{"formula": "Si cluster model Si(SiH3)3-H undergoing Si-H oxidation by H2O2 in water", "case": "alternative to the lowest reaction path found, via single-step oxidation, 2 extra explicit waters, c(etchant) = 1 mol/L", "xc": "DLPNO-CCSD(T)/CBS//B3LYP-D4 plus ωB97M-V/SMD solvation", "remark": "this method missed its lab check; a closed shell was kept, though an open one is lower", "largest free energy barrier at 25 °C measured from the reactants or any preceding minimum [kJ/mol]": 142.1}
{"formula": "unsupported 6-cation-layer ZrO2 (001) slab cleaved from the antipolar Pbca phase", "case": "1 Sr on Zr sites and 1 O vacancy per 53 Å² cell, dopants in the innermost layers, clean surfaces, indices of the 10.1 × 5.3 × 5.1 Å bulk cell", "xc": "PBEsol on r²SCAN+rVV10 geometries", "remark": "not checked against measurements; the doped film is only metastable; includes a rearrangement of a face", "doping reaction energy (reactant: rock-salt SrO, by-product: monoclinic ZrO2) [eV per Sr]": 0.599, "doping-induced change in vacuum-level offset (absolute value) [eV]": 0.28}
{"formula": "a-InGaZnO (In:Ga:Zn = 3:2:1)", "case": "O atom (bonded to 2 Ga and 1 Zn; to 1 In, 2 Ga and 1 Zn without the defect; 3.15 Å from the defect) at an O vacancy holding one H (charge -1; as H on metal; the missing O was bonded to 2 In and 2 Ga; nearest metals Ga at 1.6 Å, In at 2.1 Å, Ga at 2.2 Å, In at 2.8 Å and Zn at 3.4 Å)", "xc": "r²SCAN", "remark": "not checked against measurements; a learned potential made the glass; it may ionize in a larger cell; metals trap two of the electrons, and in HSE06 such forms are almost never as stable as charge +1; without the cell's charged background, about 0.2 eV higher per unit of positive charge; with the core hole its sign may differ", "initial-state O 1s core-level binding energy shift relative to the O average in the defect-free film [eV]": 0.34, "initial-state ΔBE(O 1s) vs. the same atom without the defect [eV]": -0.09}
{"formula": "MgF2(110)", "case": "ligand transfer F* + Sn(acac)2 → acac* + SnF(acac), which hands acac to a top Mg atom (originally bonded to 5 F), 1.58 nm² slab cell", "xc": "RPBE//r²SCAN+rVV10", "remark": "r2SCAN+rVV10 missed its lab check on barriers; a lower path may exist; crowded by its periodic images; the saddle may be that of another motion", "activation barrier from an intermediate [eV]": 0.80, "TS energy relative to separated reactants [eV]": 1.36, "reverse activation barrier relative to an intermediate [eV]": 0.11}
{"formula": "adsorbate-free monoclinic HfO2(001) surface", "case": "ordered monolayer of the thiol C6HF5S (R-SH → RS* + H*, R = pentafluorophenyl, H* on a surface anion)", "xc": "optB88-vdW on rev-vdW-DF2 geometries", "remark": "this kind of calculation missed its lab check; at one density or more, includes a rearrangement of the surface; at one density or more, the reference surface relaxed to a lower form", "energetically most favorable coverage on a per-molecule basis (out of 1.9, 2.53 and 3.79) [molecules/nm²]": 1.90}
{"formula": "AlNi", "sg": "Pm-3m", "case": "bound He–vacancy pair, with the vacancy on the Ni site,, helium with 8 Al and 6 Ni in its coordination shell", "xc": "r²SCAN", "remark": "rough, from a coarse k-mesh", "relaxation volume [Å³]": 1.4}
{"formula": "rutile TiO2", "case": "Rh at the Ti position, charge +1, spin 1, about Cs symmetry, nucleus: O with 3 Ti at 1.93 to 1.97 Å, 4.02 Å from the atom with the most spin, mean of 4 alike", "xc": "HSE", "¹⁷O hyperfine coupling (Axx + Ayy + Azz)/3 [MHz]": -0.80, "¹⁷O anisotropic hfi parameter (A∥ − a)/2 [MHz]": -0.89, "eQV_zz/h at the ¹⁷O nucleus [MHz]": 1.71, "EFG asymmetry parameter η": 0.88, "net spin within the atom's Voronoi cell [electrons]": 0.009, "l = 1 component of the spin population in the atom's PAW sphere [electrons]": 0.008}
{"formula": "WN", "sg": "Pm-3m", "case": "S trapped at a vacancy of N, S next to 4 W and 8 N", "xc": "RPBE on rescaled r²SCAN geometries", "remark": "not checked against measurements; the lowest interstitial has a host atom off its site, which may take a high barrier to reach; in the undisturbed crystal it would dissolve less, bind to vacancies more strongly and perhaps move faster", "vacancy trapping energy of interstitial sulfur neglecting zero-point energy (positive when trapping is favorable) [eV]": 3.38, "S–vacancy binding energy (relative to interstitial S, positive for attraction, with r2SCAN ZPE correction) [eV]": 3.37}